DFT results

Task: estimate the r²SCAN+rVV10 with HSE06 band edges result for P-3m1 SrZn2As2(10-11) grown on Fd-3m Ge(100), coincidence cell 2.
Answer: valence offset (film less substrate) -0.120 eV and conduction offset (film less substrate) 0.296 eV

Q: What does r²SCAN+rVV10 with HSE06 band edges give for Fm-3m KBr(110) grown on I-42d CuInSe2(110)?
A: The valence offset (film less substrate) is -2.65 eV and the conduction offset (film less substrate) is 2.12 eV.

Task: estimate the r²SCAN+rVV10 with HSE06 band edges result for Fm-3m CaO(100) on Immm LiC(101).
Answer: valence offset (film less substrate) 0.557 eV and conduction offset (film less substrate) 1.23 eV

Q: What does r²SCAN+rVV10 with HSE06 band edges give for Fm-3m CaF2(111) grown on P-3m1 ZrS2(0001)?
A: The valence offset (film less substrate) is -2.74 eV and the conduction offset (film less substrate) is 5.08 eV.

Q: What does r²SCAN+rVV10 with HSE06 band edges give for I-42d ZnGeP2(110) grown on P-4m2 Ga2AsP(100) [zincblende (110)]?
A: The valence offset (film less substrate) is -0.217 eV and the conduction offset (film less substrate) is -0.109 eV.

Task: estimate the r²SCAN+rVV10 with HSE06 band edges result for Fm-3m CaO(100) grown on I-42d CuGaTe2(110).
Answer: valence offset (film less substrate) -1.57 eV and conduction offset (film less substrate) 2.54 eV

Q: What does r²SCAN+rVV10 with HSE06 band edges give for Ima2 Ba2In2O5(100) on P-4m2 InGaSb2(112) [zincblende (110)]?
A: The valence offset (film less substrate) is -1.89 eV and the conduction offset (film less substrate) is 0.173 eV.

Task: estimate the r²SCAN+rVV10 with HSE06 band edges result for Fm-3m Be2C(111) on Pnma LaYO3(110).
Answer: valence offset (film less substrate) 3.67 eV and conduction offset (film less substrate) -0.773 eV

Q: What does r²SCAN+rVV10 with HSE06 band edges give for P-3m1 SnS2(0001) on R-3m RbSmO2(0001) (remark: 4f levels left out)?
A: The valence offset (film less substrate) is -1.40 eV and the conduction offset (film less substrate) is -4.00 eV.

Task: estimate the r²SCAN+rVV10 with HSE06 band edges result for F-43m CdTe(110) grown on F-43m InSb(110).
Answer: valence offset (film less substrate) -0.737 eV
In the lab, the interface of InSb with CdTe shows a valence band offset of 0.87 eV (in size, (100) face, room temperature deposit, not ordered, abrupt interface, soft X-ray photoemission).

Task: estimate the r²SCAN+rVV10 with HSE06 band edges result for F-43m ScPtSb(110) grown on F-43m SiC(110).
Answer: valence offset (film less substrate) 1.77 eV and conduction offset (film less substrate) 0.322 eV

Q: What does r²SCAN+rVV10 with HSE06 band edges give for R-3m RbSmS2(10-14) grown on P63/m LaBr3(10-10) (remark: 4f levels left out)?
A: The valence offset (film less substrate) is 1.13 eV and the conduction offset (film less substrate) is -0.183 eV.

Task: estimate the r²SCAN+rVV10 with HSE06 band edges result for Imma Zn2SnO4(101) [spinel (111)] grown on R3m MoS2(0001).
Answer: valence offset (film less substrate) -0.171 eV and conduction offset (film less substrate) 1.23 eV

Q: What does r²SCAN+rVV10 with HSE06 band edges give for Fm-3m Na2Te(110) grown on F-43m LiAlGe(110)?
A: The valence offset (film less substrate) is -1.91 eV and the conduction offset (film less substrate) is 0.487 eV.

Task: estimate the r²SCAN+rVV10 with HSE06 band edges result for P63/m PrBr3(10-10) on I41/a SrZnF4(112) (remark: 4f levels left out).
Answer: valence offset (film less substrate) 2.84 eV and conduction offset (film less substrate) -0.503 eV

Q: What does r²SCAN+rVV10 with HSE06 band edges give for P212121 Ag2GeO3(010) on Fmmm Cs2P3(001)?
A: The valence offset (film less substrate) is -1.32 eV and the conduction offset (film less substrate) is -1.47 eV.